compound	symmetry	case	functional	remark	result
trigonal AuCuIn2Sn4	P3m1, No. 156	neutral In-on-Cu antisite defect, 32-atom supercell, elemental reference states	DFT (r2SCAN)	doubtful: the cell, or its vacuum, may be too small for this result	E_form 0.49 eV
tetragonal W2CoPt	I4/mmm, No. 139	-	DFT (r2SCAN)	-	cell volume per atom 14.1 Å^3/atom
tetragonal BaIrGe	P4/nmm, No. 129	-	DFT (PBEsol)	-	formation energy per atom -0.60 eV per atom
tetragonal Sc2NiIn	P4/mmm, No. 123	-	SOGGA11	-	DOS within ~0.4 eV of EF 0.672 states/eV per atom
cubic SiC2N4	Pn-3m, No. 224	-	DSH	-	calculated largest energy gap near the Fermi level 7.666 eV; calculated E_LUMO − E_HOMO 7.666 eV
monoclinic Rb2BaCd2S4	C2/m, No. 12	-	AM05	doubtful: it includes the strain energy of another functional's geometry	formation energy per atom -1.21 eV per atom
tetragonal Cs2US4	I4/mmm, No. 139	Nb-for-U substitution, 1 of 5 replaced	hybrid DFT (HSE06)	doubtful	total magnetic moment per cell 1 Bohr magnetons
Ir4Ni	R-3m	(10-11) surface, 7.0 Å film	hybrid DFT (HSE06)	-	calculated energy gap 0.00 eV
ZrBi	P213	neutral Bi vacancy, 32-atom cell	DFT (PBEsol)	-	DOS within ~0.4 eV of EF 0.631 states/eV per atom
Pt4AgZn5	P4/mmm	neutral Pt vacancy (site 2 of 2), 40-atom cell, from the pure elements	r2SCAN+SOC	doubtful: it includes the strain energy of another functional's geometry	E_form 1.29 eV
trigonal IrPd2Te6	P-31m, No. 162	neutral missing Te atom, 27-atom supercell, elemental reference states	r2SCAN+SOC	doubtful: it includes the strain energy of another functional's geometry	E_form 1.79 eV
tetragonal Mg3Sc4Cu	P4/mmm, No. 123	-	MACE-MPA-0 (machine-learned potential)	-	bulk modulus 52 GPa